Simulation summary

## BaSr3S4 (space group No. 194)
DFT (LDA) results
directional harmonic mean hole mass ⟨1/m_h*⟩⁻¹: 0.437 mₑ

## LuCuIn (space group P-62m)
DFT-PBEsol results
ΔH_f: -0.42 eV atom⁻¹

## D019 Fe3Ga, Pt incorporated on the Fe sublattice, x_Pt = 8.33%
r²SCAN+rVV10 results
density of states within about 0.4 eV of the Fermi energy: 0.564 states/eV per atom
spin polarisation near the Fermi level: -41.71 %
M_tot per cell: 28.09 μ_B
maximum site-projected spin moment: 2.773 μ_B

## LuScFe4C4 (space group No. 22)
DFT-r2SCAN results
density of states within about 0.4 eV of the Fermi energy: 0.570 states/eV per atom

## ScTiTaO6(100) slab (space group No. 102), 7.1 Å thick
GAM results
electron affinity (EA): 5.06 eV

## Ge4SSe3, two-dimensional crystal
WC results
theoretical largest spacing between adjacent energy levels near the Fermi level: 0.919 eV
theoretical gap between the highest occupied and lowest unoccupied levels: 0.919 eV

## Ag4Cl2IBr (space group No. 82)
HSE12s results
cell volume per atom: 30.6 Å³ per atom

## Nb5Pt4Cu(110) slab (space group No. 123), 7.9 Å thick
DFT-r2SCAN results
remark: doubtful
density of states within about 0.2 eV of the Fermi energy: 0.998 states/eV per atom